Simulation summary

Q: What does r2SCAN meta-GGA give for rhombohedral Ag3SiO4 [R3c]?
A: The site magnetic moment (max.) is 0.14 μB, the net magnetization is 0.10 T, the modulus of the electron spin polarization P(E_F) is 17 % and the magnetic energy difference ΔE = E_other − E_FM (lowest-energy other order) is 6 meV per magnetic atom.

Q: What does r2SCAN meta-GGA give for trigonal LiAl7O2N6 [P-3m1]?
A: The bulk modulus is 175 GPa.